Simulation summary

compound, symmetry, functional, result
Sc4Pt2Zn5, "P2/m, monoclinic", DFT-r2SCAN, dNN(Zn–Zn) 2.52 Å; distance between the nearest platinum and zinc atoms 2.63 Å; distance between the nearest scandium and platinum atoms 2.67 Å
Fr3AuSe2, "R-3c, rhombohedral", r2SCAN+rVV10, distance between the nearest gold and selenium atoms 2.43 Å; distance between the nearest francium and selenium atoms 3.65 Å
NbAuGa, "P21/m, monoclinic", DFT-r2SCAN, distance between the nearest gold and gallium atoms 2.67 Å; distance between the nearest niobium and gallium atoms 2.67 Å
K2HfH6, "P-62m, hexagonal", DFT-r2SCAN, distance between the nearest hafnium and hydrogen atoms 1.95 Å; distance between the nearest potassium and hydrogen atoms 2.64 Å
strontium-intercalated graphite (SrC6), -, DFT-r2SCAN, dNN(C–C) 1.44 Å; distance between the nearest strontium and carbon atoms 2.85 Å
HfZr12Zn3, "P4/mmm, tetragonal", DFT-r2SCAN, dNN(Zr–Zr) 3.04 Å; distance between the nearest zirconium and zinc atoms 3.06 Å; distance between the nearest hafnium and zirconium atoms 3.11 Å
Mg2Pt3As, "R-3m, rhombohedral", DFT-r2SCAN, distance between the nearest platinum and arsenic atoms 2.50 Å; distance between the nearest magnesium and platinum atoms 2.88 Å
La4AlSn8, "Pmm2, orthorhombic", DFT-r2SCAN, distance between the nearest aluminum and tin atoms 2.61 Å; dNN(Sn–Sn) 2.94 Å; distance between the nearest lanthanum and tin atoms 3.28 Å; distance between the nearest lanthanum and aluminum atoms 3.47 Å
KCrP2Se2S5, "C2, monoclinic", r2SCAN+rVV10, distance between the nearest phosphorus and sulfur atoms 2.02 Å; distance between the nearest phosphorus and selenium atoms 2.18 Å; distance between the nearest chromium and sulfur atoms 2.41 Å; distance between the nearest potassium and sulfur atoms 3.28 Å
Mn5O8, C2/m, r2SCAN+U, distance between the nearest manganese and oxygen atoms 1.85 Å
V2Pt, "Fmmm, orthorhombic", DFT-r2SCAN, dNN(Pt–Pt) 2.66 Å; dNN(V–V) 2.66 Å
Ti2MnIr2AuAl2, P-4m2, DFT-r2SCAN, distance between the nearest titanium and iridium atoms 2.58 Å; distance between the nearest titanium and manganese atoms 2.58 Å; distance between the nearest iridium and aluminum atoms 2.61 Å; distance between the nearest manganese and aluminum atoms 2.61 Å; distance between the nearest gold and aluminum atoms 2.68 Å
YbRhF6, Fm-3m, DFT-r2SCAN, distance between the nearest rhodium and fluorine atoms 1.97 Å; distance between the nearest ytterbium and fluorine atoms 2.13 Å
Cs3Y3PuSe8, "R-3m, rhombohedral", r2SCAN+rVV10, distance between the nearest plutonium and selenium atoms 2.84 Å; distance between the nearest yttrium and selenium atoms 2.87 Å; distance between the nearest cesium and selenium atoms 3.58 Å
NbCo, Cmcm, DFT-r2SCAN, distance between the nearest niobium and cobalt atoms 2.57 Å
VF4, C2/m, r2SCAN+U+rVV10, distance between the nearest vanadium and fluorine atoms 1.73 Å